Calculated properties

Q: What does PBEsol on HSE06 geometries give for Zn on the Al site in wurtzite AlN [P6$_{3}$mc] (charge +1, spin 1, about Cs symmetry, nucleus: N with 3 Al at 1.86 to 1.91 Å and 1 Zn at 1.92 Å, 3.27 Å from the atom with the most spin, mean of 2 alike)?
A: The ¹⁴N Fermi contact hyperfine constant is 1.39 MHz, the ¹⁴N dipolar HFCC A$_{dip}$ (A∥ = A$_{iso}$ + 2A_dip) is 2.75 MHz, the C$_{Q}$(¹⁴N) is 1.30 MHz and the spin-up minus spin-down electron count in the atom's Voronoi cell is 0.160 electrons.